compound; symmetry; method; result
AlNbO4; I41md; PBEsol; "elastic stiffness coefficient c13 152.3 GPa; elastic stiffness coefficient c33 451.8 GPa; elastic stiffness coefficient c44 109.5 GPa; νH 0.287; longitudinal sound velocity vl (polycrystalline) 8.599 km/s; transverse elastic wave velocity in the polycrystal 4.701 km/s"
Sc-Rh-Pt compound ScRhPt₂; #123; PBEsol; "elastic stiffness coefficient c13 166.4 GPa; elastic stiffness coefficient c33 338.4 GPa; elastic stiffness coefficient c44 145.4 GPa; orientationally averaged unscreened plasma frequency 5.765 eV; intraband plasma frequency ωp (E ∥ ab) 5.752 eV; intraband plasma frequency ωp (E ∥ c) 5.791 eV"
CSi9; I-4; PBEsol; "elastic stiffness coefficient c13 74.50 GPa; elastic stiffness coefficient c33 183.6 GPa; elastic stiffness coefficient c44 88.89 GPa; νH 0.229; Vickers hardness HV from an empirical formula 10.90 GPa; longitudinal sound velocity vl (polycrystalline) 9.062 km/s"
MgZn4SSe4; I-4m2; PBEsol; "elastic stiffness coefficient c13 52.31 GPa; elastic stiffness coefficient c33 86.51 GPa; elastic stiffness coefficient c44 32.46 GPa; νH 0.324; longitudinal sound velocity vl (polycrystalline) 4.544 km/s; transverse elastic wave velocity in the polycrystal 2.320 km/s"
Ag₂TeI₆; #148; rVV10; "elastic stiffness coefficient c13 15.08 GPa; elastic stiffness coefficient c33 27.67 GPa; elastic stiffness coefficient c44 7.73 GPa; νH 0.331"
yttrium zirconium nitride YZrN₂; #123; PBEsol; "elastic stiffness coefficient c13 91.78 GPa; elastic stiffness coefficient c33 476.7 GPa; elastic stiffness coefficient c44 143.7 GPa; orientationally averaged unscreened plasma frequency 6.272 eV; intraband plasma frequency ωp (E ∥ ab) 6.285 eV; intraband plasma frequency ωp (E ∥ c) 6.245 eV"
Ba₂SbBr; #166; PBEsol; "elastic stiffness coefficient c13 16.81 GPa; elastic stiffness coefficient c33 24.65 GPa; elastic stiffness coefficient c44 16.92 GPa; νH 0.261; longitudinal sound velocity vl (polycrystalline) 2.872 km/s; transverse elastic wave velocity in the polycrystal 1.635 km/s"
In2Al4P5As; P3m1; PBEsol; "elastic stiffness coefficient c13 42.26 GPa; elastic stiffness coefficient c33 148.1 GPa; elastic stiffness coefficient c44 33.94 GPa; νH 0.283; Vickers hardness HV from an empirical formula 5.893 GPa; longitudinal sound velocity vl (polycrystalline) 6.068 km/s"